Computed values

ordered GaSb₀.₇₅As₀.₂₅ in P4̄3m, no. 215 by SevenNet-0 (machine-learned potential) -> V/N 28.4 Å^3/atom
MoCr₂Ge₆ in C222, no. 21 by MACE-MPA-0 (machine-learned potential) -> V/N 15.1 Å^3/atom